Crystal  Space group  System  Functional  Remark  Result  experiment
Sn₂PtS₃Se₃  Cm  two-dimensional (2D) nanosheet, layer count 1  r2SCAN meta-GGA  doubtful: it includes the strain energy of another functional's geometry  formation energy from the elements -0.45 eV per atom  -
wurtzite GaN  P63mc  (10-10) surface, 5.6 Å film  HSE06@PBE  -  theoretical band gap 2.95 eV  bulk GaN (2H, P63mc): band gap 3.39 eV (300 K)
alpha-SnSe  Pnma  -  r2SCAN meta-GGA  doubtful: it includes the strain energy of another functional's geometry  formation energy from the elements -0.46 eV per atom  formation enthalpy -94.1 kJ/mol (298 K)
Pb₃ZrSn₂O₉  Cm  -  DFT (PBEsol)  -  theoretical band gap 3.00 eV  -
HfSe  P-6m2  -  DFT (PBEsol)  -  density of states within about 0.2 eV of the Fermi energy 0.095 states/eV per atom  -
CuPt-ordered Ga₂PAs  -  neutral Cu interstitial (Cuᵢ), 28-atom supercell, referenced to the pure elements  SevenNet-l3i5 (machine-learned potential)  -  defect formation energy 0.98 eV  -
TiNbRu₄Al₂  R-3m  neutral vacancy on the Ti sublattice (V(Ti)), supercell size: 32 atoms  DFT (PBEsol)  doubtful  density of states within about 0.4 eV of the Fermi energy 0.596 states/eV per atom  -
In₄AlAs₅  Cm  neutral vacancy on the As sublattice (V(As)) (site 3 of 5), 30-atom supercell, referenced to the pure elements  DFT (PBE)  doubtful  defect formation energy 2.26 eV  -
ZrTi₂N₃  P-3m1  -  DFT (PBEsol)  -  density of states within about 0.2 eV of the Fermi energy 0.357 states/eV per atom  -
InGaAsSb  R3m  (11-20) surface, 8.6 Å film  DFT (PBE)  -  E_vac − E_VBM 4.60 eV  -
WPtPd(100) surface  Imm2  5.5-Å-thick slab  rev-vdW-DF2  -  vacuum work function 5.17 eV  -
Mg₃ZnO₄(010) surface  C2/m  4.5-Å-thick slab  PET-OMat-S (machine-learned potential)  -  E_surf 2.01 J/m^2  -